Simulation summary

r2SCAN run on AgBSe₂ in I4̄2d finished: heat of formation = -0.13 eV/atom
PBE run on Ni₅Ta₂S₁₀ in P2/m finished: heat of formation = -0.56 eV/atom
r2SCAN+rVV10 run on Mo₃Te₃Se in R3̄ finished: heat of formation = -0.36 eV/atom
r2SCAN run on Mg₂MnRh₅B₂ in P4/mbm finished: heat of formation = -0.59 eV/atom